With DFT (PBEsol), we obtain for Li2MgCdAs2 (space group P-4m2) a Debye temperature ΘD from the average sound velocity of 350.5 K.
With HSE12s, we obtain for Rb2Cd2PAs (space group P3m1, no. 156) a calculated lowest direct bandgap of 0.330 eV.
With DFT (r2SCAN), we obtain for K4Li2AlGaP4 (space group I222) a mh* (harmonic average over directions) of 1.975 m_0.
With rVV10, we obtain for Mo5Pd (space group Cmmm, no. 65) (cell parameters taken from Nb5Pd) a calculated VBM–CBM gap of 0.00 eV.
Calculations on InGaPAs (space group Pmm2, no. 25) ((001) biaxial strain, ε∥ = +1.6%, ε⊥ = 0) with DFT (r2SCAN) yield a mh* (harmonic average over directions) of 0.112 m_0, a strain-induced change in total energy of 5.611 meV atom⁻¹ and an average in-plane stress (tensile positive) of 2.326 GPa.
Calculations on La2MnPd3P4 (space group P-4m2, no. 115) with r²SCAN+SOC (remark: not the ground state) yield a DOS within ~0.2 eV of EF of 0.324 states/eV per atom, a maximum atom-resolved spin moment of 3.772 μB and a highest atom-resolved orbital moment mL in absolute value of 0.008 μB.
With PBEsol+DMFT, we obtain for Fe4Ni3Mn (space group Pmmm, no. 47) a largest paramagnetic-state d-shell local moment at long times of 1.933 μB and a largest unscreened (instantaneous) d-shell local moment of 2.567 μB.
Calculations on InAlPAs (space group Pmm2, no. 25) (6 GPa) with PET-OMAD-S (machine-learned potential) yield an average volume per atom of 22.3 Å³ per atom.